r2SCAN+rVV10 run on methyl-functionalized amorphous SiO2 (model of SiOCH) with 2.8 Si-CH3/nm² and 1.4 OH/nm², HfCl4 adsorbed on a full inhibitor layer of bis(dimethylamino)dimethylsilane (bound by SiMe2(NMe2)2 + H* → SiC4H12N* + C2H7N; 0.7 per nm²), slab cell with a surface area of 1.45 nm² (remark: not checked against measurements; one patch of a glass that a learned potential made; the slab may have a lower form) finished: molecular E_ads, negative for exothermic adsorption = -0.48 eV